Simulation summary

Q: What does DD-PBE0 on HSE06 geometries give for Hf on Al's site next to a vacancy of N in wurtzite AlN (P63mc) (charge 0, spin 1, about Cs symmetry, nucleus: Al with 4 N at 1.87 to 1.90 Å, 5.31 Å from the atom with the most spin, mean of 2 alike) (remark: the isotropic part lacks core polarization)?
A: The isotropic ²⁷Al hyperfine coupling a is 10.7 MHz and the axial ²⁷Al hyperfine coupling b (A∥ = a + 2b) is 0.90 MHz.

Task: estimate the one-shot HSE06 on r2SCAN+rVV10 orbitals and geometries result for a slab model of the tetragonal HfO2 (110) surface (P42/nmc, free-standing, 8 cation layers) (indexed on a 3.6 × 3.6 × 5.2 Å cell, in-plane lattice relaxed, with areas as cut, bare) (remark: this method missed its lab check; the k-mesh can miss a band edge).
Answer: ionisation energy (from the bulk band edge, face with the higher vacuum level) 9.12 eV and ionisation energy (from the bulk band edge, face with the lower vacuum level) 9.04 eV

Q: What does r2SCAN on HSE06 geometries give for W on In's site in InGaZnO4 (P2/m) (Ga and Zn ordered in rows, charge +2, spin 1/2, on the In site with 6 O at a mean 2.19 Å, about Ci symmetry, nucleus: In with 6 O at 2.13 to 2.29 Å, 3.35 Å from the atom with the most spin, mean of 2 alike) (remark: sensitive to the k-mesh)?
A: The quadrupole coupling eQVzz/h of ¹¹⁵In is 156 MHz and the net spin on the atom (in its Voronoi cell) is 0.018 electrons.

Q: What does ωB97M-V/SMD//B3LYP-D4 give for the third intermediate in the aqueous cleavage of the Si-N bond of Si(NH2)2(OH)-NHSiH3 (a cluster model of silicon nitride) by H3PO4 (no further explicit waters, etchant at 1 mol/L, associative path; at this point: adduct)?
A: The Si-N Wiberg bond order (bond to the leaving group) is 0.45, the intrinsic atomic orbital charge on the central Si is 1.79 e and the intrinsic atomic orbital charge on the leaving N is -0.94 e.